Calculated properties

According to LAK on r²SCAN geometries, heavily doped InAs (F-43m) with 3.7% substitution of In by Cd ([Cd] = 6.6×10²⁰ cm⁻³) (periodic array of neutral dopants, at the undoped r2SCAN+rVV10 lattice, no spin-orbit coupling) (remark: not checked against measurements) has a Fermi-surface band velocity as a fraction of the undoped band's, corrected for folding by the dopant superlattice of 0.98, a band-unfolding weight on the Fermi surface of 93 %, a Cd contribution to the band at the Fermi level of 3.3 % and a fraction of the band on the replaced host atom prior to doping, at the Fermi surface of 1.0 %.
At the HSE06 on r²SCAN geometries level, Bi-substituted SiGe (F-43m, Si-site dopant fraction 6.25%, dopant concentration 1.5×10²¹ cm⁻³) (ordered alloy, periodic array of neutral dopants, at the undoped r2SCAN lattice, no spin-orbit coupling) (remark: not checked against measurements) shows a Fermi-surface band velocity as a fraction of the undoped band's, corrected for folding by the dopant superlattice of 1, a band-unfolding weight on the Fermi surface of 76 %, a Bi contribution to the band at the Fermi level of 10 % and a fraction of the band on the replaced host atom prior to doping, at the Fermi surface of 3.0 %.
At the r2SCAN meta-GGA level, Bi-doped Si3Ge (P-4m2, 0.694% of Si sites substituted, 2.5×10²⁰ cm⁻³) (ordered alloy, periodic array of neutral dopants, site beside 2 Si and 2 Ge, at the undoped r2SCAN lattice, site symmetry mm2, no spin-orbit coupling) (remark: not checked against measurements; another form is close in energy, and other methods may prefer it) shows a Fermi-surface band velocity as a fraction of the undoped band's, corrected for folding by the dopant superlattice of 0.99, a band-unfolding weight on the Fermi surface of 96 %, a Bi contribution to the band at the Fermi level of 1.7 % and a fraction of the band on the replaced host atom prior to doping, at the Fermi surface of 0.5 %.
According to r2SCAN meta-GGA, InGaZnO4 (R3m) with Hf on 6.25% of the In sites (7.7×10²⁰ cm⁻³) (crystal with Ga and Zn in separate layers, periodic array of neutral dopants, at the undoped r2SCAN lattice, site symmetry 3m, no spin-orbit coupling) (remark: not checked against measurements; another form is close in energy, and other methods may prefer it) has a Fermi-surface band velocity as a fraction of the undoped band's, corrected for folding by the dopant superlattice of 0.98, a band-unfolding weight on the Fermi surface of 99 %, a Hf contribution to the band at the Fermi level of 0.7 % and a fraction of the band on the replaced host atom prior to doping, at the Fermi surface of 1.8 %.
At the TASK on r²SCAN geometries level, H-doped InGaZnO4 (R3m, 1.56% of O sites, 7.7×10²⁰ cm⁻³) (crystal with Ga and Zn in separate layers, periodic array of neutral dopants, site beside 1 Ga and 3 Zn, at the undoped r2SCAN lattice, no spin-orbit coupling) (remark: not checked against measurements) shows a Fermi-surface band velocity as a fraction of the undoped band's, corrected for folding by the dopant superlattice of 0.91, a band-unfolding weight on the Fermi surface of 94 %, a H contribution to the band at the Fermi level of 0.3 % and a fraction of the band on the replaced host atom prior to doping, at the Fermi surface of 0.7 %.
At the LAK on r²SCAN geometries level, Si-doped Ge (Fd-3m, 3.12 at.% substitutional Si, 1.4×10²¹ cm⁻³) (periodic array of neutral dopants, at the undoped r2SCAN lattice, no spin-orbit coupling, conduction band edge taken at L) (remark: not checked against measurements) shows a conduction electron group velocity as a fraction of the undoped band's at the filling level for one electron per dopant atom, corrected for folding by the dopant superlattice of 0.99, an unfolded CB spectral weight at EF assuming 1 e⁻ per dopant of 99 %, a fraction of conduction-band weight on silicon at the level one electron per dopant would fill to of 2.5 % and a CB weight on replaced host atom (undoped, at EF for n = N_dopant) of 3.1 %.
According to LAK on r²SCAN geometries, In2O3 (Ia-3) with Lu on 3.12% of the In sites (9.5×10²⁰ cm⁻³) (periodic array of neutral dopants, site beside 6 O, at the undoped r2SCAN lattice, site symmetry 2, no spin-orbit coupling) (remark: not checked against measurements; another form is close in energy, and other methods may prefer it) has a conduction electron group velocity as a fraction of the undoped band's at the filling level for one electron per dopant atom, corrected for folding by the dopant superlattice of 0.98, an unfolded CB spectral weight at EF assuming 1 e⁻ per dopant of 98 %, a fraction of conduction-band weight on lutetium at the level one electron per dopant would fill to of 0.6 % and a CB weight on replaced host atom (undoped, at EF for n = N_dopant) of 1.7 %.
According to TASK on r²SCAN geometries, ZnO:Ga (P63mc, [Ga] = 2.6×10²¹ cm⁻³, 6.25% of Zn sites) (periodic array of neutral dopants, at the undoped r2SCAN lattice, no spin-orbit coupling) (remark: not checked against measurements) has a Fermi-surface band velocity as a fraction of the undoped band's, corrected for folding by the dopant superlattice of 1.01, a band-unfolding weight on the Fermi surface of 97 %, a Ga contribution to the band at the Fermi level of 5.9 % and a fraction of the band on the replaced host atom prior to doping, at the Fermi surface of 2.7 %.
According to r2SCAN meta-GGA, 3C-SiC (space group F-43m) with 0.926% of the Si atoms replaced by Al (4.5×10²⁰ cm⁻³) (periodic array of neutral dopants, at the undoped r2SCAN lattice, no spin-orbit coupling) (remark: not checked against measurements) has a Fermi-surface band velocity as a fraction of the undoped band's, corrected for folding by the dopant superlattice of 0.94, a band-unfolding weight on the Fermi surface of 82 %, an Al contribution to the band at the Fermi level of 1.6 % and a fraction of the band on the replaced host atom prior to doping, at the Fermi surface of 0.3 %.
According to r2SCAN meta-GGA, Fd-3m Si_(1−x)As_x with x = 0.781% (3.9×10²⁰ substitutional As atoms per cm³) (periodic array of neutral dopants, at the undoped r2SCAN lattice, no spin-orbit coupling) (remark: not checked against measurements) has a Fermi-surface band velocity as a fraction of the undoped band's, corrected for folding by the dopant superlattice of 0.98, a band-unfolding weight on the Fermi surface of 90 %, an As contribution to the band at the Fermi level of 3.5 % and a fraction of the band on the replaced host atom prior to doping, at the Fermi surface of 0.8 %.
According to r2SCAN meta-GGA, 3C-SiC (space group F-43m) with 1.56% of the C atoms replaced by Te (7.6×10²⁰ cm⁻³) (periodic array of neutral dopants, at the undoped r2SCAN lattice, no spin-orbit coupling) (remark: not checked against measurements) has a Fermi-surface band velocity as a fraction of the undoped band's, corrected for folding by the dopant superlattice of 1, a band-unfolding weight on the Fermi surface of 74 %, a Te contribution to the band at the Fermi level of 3.8 % and a fraction of the band on the replaced host atom prior to doping, at the Fermi surface of 0.4 %.
According to LAK on r²SCAN geometries, ZnO (P63mc) with Be on 2.78% of the Zn sites (1.2×10²¹ cm⁻³) (periodic array of neutral dopants, at the undoped r2SCAN lattice, no spin-orbit coupling) (remark: not checked against measurements) has a conduction electron group velocity as a fraction of the undoped band's at the filling level for one electron per dopant atom, corrected for folding by the dopant superlattice of 0.99, an unfolded CB spectral weight at EF assuming 1 e⁻ per dopant of 98 %, a fraction of conduction-band weight on beryllium at the level one electron per dopant would fill to of 0.4 % and a CB weight on replaced host atom (undoped, at EF for n = N_dopant) of 1.2 %.
According to LAK on r²SCAN geometries, heavily doped SiGe (F-43m) with 3.7% substitution of Ge by Sn ([Sn] = 8.7×10²⁰ cm⁻³) (ordered alloy, periodic array of neutral dopants, at the undoped r2SCAN lattice, no spin-orbit coupling) (remark: not checked against measurements) has a conduction electron group velocity as a fraction of the undoped band's at the filling level for one electron per dopant atom, corrected for folding by the dopant superlattice of 1, an unfolded CB spectral weight at EF assuming 1 e⁻ per dopant of 99 %, a fraction of conduction-band weight on tin at the level one electron per dopant would fill to of 2.0 % and a CB weight on replaced host atom (undoped, at EF for n = N_dopant) of 2.0 %.
At the r2SCAN meta-GGA level, the β polymorph of Ga2O3 (C2/m) with 9.5×10²⁰ hydrogen atoms per cm³ in place of 1.67% of its oxygen atoms (periodic array of neutral dopants, site beside 3 Ga (1 of them tetrahedral), at the undoped r2SCAN lattice, site symmetry m, no spin-orbit coupling) (remark: not checked against measurements; another form is close in energy, and other methods may prefer it) shows a Fermi-surface band velocity as a fraction of the undoped band's, corrected for folding by the dopant superlattice of 0.82, a band-unfolding weight on the Fermi surface of 82 %, a H contribution to the band at the Fermi level of 0.5 % and a fraction of the band on the replaced host atom prior to doping, at the Fermi surface of 0.9 %.
According to LAK on r²SCAN geometries, Si3Ge (P-4m2) with Ga on 2.08% of the Ge sites (2.5×10²⁰ cm⁻³) (ordered alloy, periodic array of neutral dopants, at the undoped r2SCAN lattice, no spin-orbit coupling) (remark: not checked against measurements) has a Fermi-surface band velocity as a fraction of the undoped band's, corrected for folding by the dopant superlattice of 0.98, a band-unfolding weight on the Fermi surface of 94 %, a Ga contribution to the band at the Fermi level of 2.5 % and a fraction of the band on the replaced host atom prior to doping, at the Fermi surface of 0.7 %.
According to r2SCAN meta-GGA, InAs (F-43m) with Ge on 3.12% of the As sites (5.6×10²⁰ cm⁻³) (periodic array of neutral dopants, at the undoped r2SCAN+rVV10 lattice, no spin-orbit coupling) (remark: not checked against measurements) has a Fermi-surface band velocity as a fraction of the undoped band's, corrected for folding by the dopant superlattice of 1.01, a band-unfolding weight on the Fermi surface of 85 %, a Ge contribution to the band at the Fermi level of 8.0 % and a fraction of the band on the replaced host atom prior to doping, at the Fermi surface of 2.3 %.